TASK predicts that YGaAl₃N₅ [#44] has a harmonic mean of the directional hole effective masses of 1.201 m0.
r2SCAN predicts that FrK₃Br₄ [#65] (remark: doubtful) has a harmonic mean of the directional hole effective masses of 1.469 m0.